Simulation summary

We ran r2SCAN on the (211) surface of cubic NiZn3 [No. 221] (spin-unpolarized) and found that its surface energy is 1.3 J/m2.
We ran r2SCAN on the (010) surface of monoclinic BaBeCa7Mn15P16 [No. 8] and found that its surface energy is 0.9 J/m2.
When the (01-11) surface of trigonal HfHo2Os2Re6Sc [No. 156] is calculated with r2SCAN, the surface energy is 2.7 J/m2.
When the (11-22) surface of hexagonal La2O3 [No. 164] is calculated with r2SCAN+rVV10, the surface energy is 1.2 J/m2.
When the (001) surface of tetragonal CdTiW2 [No. 129] is calculated with r2SCAN, the surface energy is 0.7 J/m2.
We ran r2SCAN on the (130) surface of tetragonal O4Ti5 [No. 87] and found that its surface energy is 1.3 J/m2.
When the (210) surface of monoclinic BeGeN4SiZn [No. 7] is calculated with r2SCAN, the surface energy is 2.1 J/m2.
When the (001) surface of Cs2Rh2Cu4P5 [I4/mmm] is calculated with PBEsol, the surface energy is 0.3 J/m2.
We ran r2SCAN on the (110) surface of Co14Al [P42/mnm] and found that its surface energy is 2.2 J/m2.
When the (21-31) surface of rhombohedral Al7GaLa7O24Tl [No. 146] is calculated with r2SCAN, the surface energy is 1.5 J/m2.
When the (10-14) surface of rhombohedral Au7Bi4CoSb12 [No. 148] (spin-unpolarized) is calculated with r2SCAN (remark: perhaps lowered by a distortion), the surface energy is 0.5 J/m2.
When the (011) surface of NaLa2SbO6 [P21/c] (another cut) is calculated with r2SCAN (remark: perhaps lowered by a distortion), the surface energy is 1.3 J/m2.
When the (011) surface of C [Immm] is calculated with r2SCAN+rVV10, the surface energy is 0.1 J/m2. Measurements on C (graphite, P63/mmc) find a mean surface energy of 0.11 J/m² (powder).
When the (101) surface of tetragonal Mn11Pd21 [No. 123] is calculated with r2SCAN, the surface energy is 1.7 J/m2.
We ran r2SCAN+rVV10 on the (001) surface of tetragonal Br2Cd3Te2 [No. 115] and found that its surface energy is 0.1 J/m2.
When the (111) surface of monoclinic Ge2O7Tb2 [No. 12] is calculated with r2SCAN, the surface energy is 1.2 J/m2.
When the (0001) surface of trigonal Bi2S [No. 164] (another cut of the same face) is calculated with r2SCAN+rVV10, the surface energy is 0.2 J/m2.
When the (100) surface of tetragonal As2Mg4Te3Zn2 [No. 119] is calculated with r2SCAN+rVV10, the surface energy is 0.6 J/m2.
We ran r2SCAN on the (02-21) surface of trigonal Ga3Pt2 [No. 164] and found that its surface energy is 1.0 J/m2.
We ran r2SCAN+rVV10 on the (101) surface of Mg29Ga2Te32 [P-42m] (remark: may be polar) and found that its surface energy is 0.5 J/m2.
We ran r2SCAN+rVV10 on the (1-10) surface of triclinic Br2Cl4KPbRbSn [No. 2] and found that its surface energy is 0.2 J/m2.
We ran r2SCAN on the (20-1) surface of LaNiN3 [C2/m] (no spin) and found that its surface energy is 0.5 J/m2.
We ran r2SCAN+rVV10 on the (001) surface of tetragonal Cu2S4SiSr [No. 121] (remark: may be polar) and found that its surface energy is 1.1 J/m2.
When the (111) surface of tetragonal MnSn2 [No. 140] is calculated with r2SCAN, the surface energy is 0.8 J/m2.
When the (2-1-13) surface of rhombohedral Li2Mo3Te4 [No. 146] is calculated with r2SCAN+rVV10, the surface energy is 0.5 J/m2.
We ran r2SCAN on the (100) surface of Na4IrPt6Ga6 [Im-3m] and found that its surface energy is 1.0 J/m2.
We ran r2SCAN on the (10-13) surface of hexagonal BeN2W [No. 186] (remark: may be polar) and found that its surface energy is 2.9 J/m2.
We ran r2SCAN on the (112) surface of tetragonal ordered W0.5Mo0.5B [No. 109] and found that its surface energy is 2.6 J/m2.
We ran r2SCAN on the (110) surface of tetragonal K2PdSe4Sn [No. 140] and found that its surface energy is 0.2 J/m2.
We ran r2SCAN+rVV10 on the (001) surface of orthorhombic Cd14GeTe16 [No. 25] and found that its surface energy is 0.4 J/m2.
We ran r2SCAN on the (10-12) surface of trigonal GaO6Re2 [No. 162] and found that its surface energy is 1.1 J/m2.
We ran r2SCAN on the (11-22) surface of hexagonal BCaNi4 [No. 191] (spin-unpolarized) and found that its surface energy is 1.9 J/m2.